According to PET-OMat-S (machine-learned potential), InGa2B2As5 (space group R3m) has a bulk modulus of 71 GPa. At the HSE06+D3(BJ) level, ZrMo3S5Te3 (space group P3m1) shows a bulk modulus of 67 GPa. At the DFT-PBEsol level, Y2HfGa5 (space group I4mm) shows a bulk modulus of 88 GPa. According to DFT-PBEsol, perovskite MgGeO3 (space group Pnma) has a bulk modulus of 200 GPa. Experiment gives it a bulk modulus of 229 GPa (perovskite). At the DFT-HSE06 level, TiTaMnPt (space group F-43m) (remark: doubtful: the cell is unstable against strain in DFT) shows a bulk modulus of 228 GPa. According to PET-OMat-S (machine-learned potential), HgCd3ZnTe5 (space group R3m) has a bulk modulus of 35 GPa. According to PET-OMat-S (machine-learned potential), Ti2V3Fe (space group R-3m) has a bulk modulus of 164 GPa. At the SevenNet-l3i5 (machine-learned potential) level, Ta2Mo3C2N3 (space group P3m1) shows a bulk modulus of 290 GPa. According to DFT-PBEsol, YInN2 (space group P3m1) has a bulk modulus of 113 GPa. At the PBEsol+D3 level, Mg3Te2Cl2 (space group I213) shows a bulk modulus of 40 GPa. At the PET-OMAD-S (machine-learned potential) level, LiCNS (space group R3m) shows a bulk modulus of 16 GPa. According to MACE-MPA-0 (machine-learned potential), Ti2MoB6 (space group P6/mmm) has a bulk modulus of 291 GPa.